| Formula | Space group | System | Theory | Result |
|---|---|---|---|---|
| ordered SrAu₃Ge₀.₅Si₀.₅ | Pmmn, No. 59 | - | r²SCAN | first-neighbor distance r(Au–Si) 2.37 Å; first-neighbor distance r(Au–Ge) 2.48 Å; first-neighbor distance r(Sr–Au) 3.32 Å |
| NbGa₂ | Pnma, No. 62 | - | r²SCAN | bulk modulus K 143 GPa |
| Li2HfF6 | P-31m | - | r²SCAN | energy separation between the two highest valence bands 0.00 eV |
| Mg₄RhPd₂ | Cmmm, No. 65 | - | r²SCAN | first-neighbor distance r(Mg–Pd) 2.65 Å; first-neighbor distance r(Mg–Rh) 2.70 Å |
| Y2Ag3ZnAl4 | P-4m2 | - | r²SCAN | width of the hyperbolic region 0.00 eV; ⟨ε2^inter⟩ (800–2500 nm) 26 |
| Fr3RbNa2Bi2 | P3m1 | - | r2SCAN+rVV10 | calculated VBM–CBM gap 0.16 eV |
| YTa₃Se₆ | P6₃22, No. 182 | - | r2SCAN shifted to the HSE06 gap | real part of the refractive index at 589 nm with the electric field perpendicular to c 4.72; refractive index for 589 nm light polarised parallel to the c-axis 3.42 |
| C15H12F2O2 | P-1 | - | r2SCAN+rVV10 | 45 component of the elastic stiffness tensor in Voigt notation -0.7 GPa; 46 component of the elastic stiffness tensor in Voigt notation -0.5 GPa; 56 component of the elastic stiffness tensor in Voigt notation 0.0 GPa |
| Pb₂OF₂ | P4₂/nmc, No. 137 | - | r2SCAN shifted to the HSE06 gap | refractive index n (λ → ∞) 2.00; ε∞ 4.00; refractive index n (λ = 589 nm) 2.07; long-wavelength birefringence 0.022; birefringence at 589 nm 0.023; νd 21 |
| BaScPt2Zn | I-4m2 | - | r²SCAN | ε2 at 3 eV excluding the intraband (Drude) term 13; ε2 at 5 eV excluding the intraband (Drude) term 7.8 |
| HfMoSn₄ | I4/mcm, No. 140 | - | r²SCAN | g(EF) 0.17 per eV per atom |
| Sr3Pd2Ge4 | C2/m | - | r²SCAN | g(EF) 0.39 per eV per atom |
| Ti₂BiAs | P6₃/mmc, No. 194 | - | r²SCAN | bulk modulus K 105 GPa |
| CaYIn₄O₈ | R3m, No. 160 | - | r²SCAN | mean Bader basin volume V_Bader of Ca 13.7 Å^3; mean Bader basin volume V_Bader of Y 12.3 Å^3; mean Bader basin volume V_Bader of In 14.1 Å^3; mean Bader basin volume V_Bader of O 15.3 Å^3 |
| Pd₈ZnSb₂ | C2/m, No. 12 | - | r²SCAN | ε2 at 3 eV excluding the intraband (Drude) term 9.5; ε2 at 5 eV excluding the intraband (Drude) term 5.9 |
| filled skutterudite NdOs₄Sb₁₂ | - | 189Os Mössbauer effect | r²SCAN | osmium isomer shift δIS (rel. to Ir-189 source) 0.75 mm/s |
| MgAg4Zn2 | I4/mmm | - | r²SCAN | Vzz(Mg) 0.46 ×10²¹ V/m²; EFG asymmetry (Mg) 0.03; size of the Mg NMR quadrupolar coupling CQ 2.23 MHz; Mg NQR frequency ν_NQR (highest line) 0.668 MHz; Vzz(Ag) 6.07 ×10²¹ V/m²; EFG asymmetry (Ag) 0.47 |
| SrPdGa₂Ge | Cmcm, No. 63 | - | r²SCAN | ε2 at 3 eV excluding the intraband (Drude) term 12; ε2 at 5 eV excluding the intraband (Drude) term 6.5 |
| Cs5IBr4 | I4/mmm | - | r2SCAN+rVV10 | V/N 49.1 Å³ per atom |
| HfCoNiIn | F4̄3m, No. 216 | - | r²SCAN | density of states at the Fermi energy including spin-orbit interaction 0.25 per eV per atom |
| Ti2Co2RhIrSi2 | P-4m2 | - | r²SCAN | net magnetic moment μ 0.50 μB/atom |
| Li₄MnSn₂Se₇ | Cc, No. 9 | - | r2SCAN+rVV10 | first-neighbor distance r(Sn–Se) 2.48 Å; first-neighbor distance r(Li–Se) 2.49 Å; first-neighbor distance r(Mn–Se) 2.53 Å |
| Ba₂NiRh₃Sn₄ | P4̄m2, No. 115 | - | r²SCAN | reflectivity at 450 nm 44 %; reflectivity at 550 nm 55 %; reflectivity at 633 nm 58 %; reflectivity at 650 nm 59 % |
| CaMg₃₀SnO₃₂ | P4/mmm, No. 123 | - | r²SCAN | Bader partial charge averaged over Ca sites 1.47 e; Bader partial charge averaged over Mg sites 1.74 e; Bader partial charge averaged over Sn sites 1.36 e; Bader partial charge averaged over O sites -1.72 e |